We ran DD-PBE0 on an O vacancy in amorphous InGaZnO4 (cooled at 3 K/ps) (168-atom sample no. 4) (remark: a learned potential made the glass; not checked against measurements) and found that its Ec − E(+2/0), lowest-energy site for each charge state is -0.10 eV.